calcium nickel nitride Ca$_6$NiN$_5$ [P6$_3$/mcm, no. 193] by r2SCAN -> mean Ca Bader volume 13.7 Å³, mean Ni Bader volume 16.9 Å³, mean N Bader volume 20.4 Å³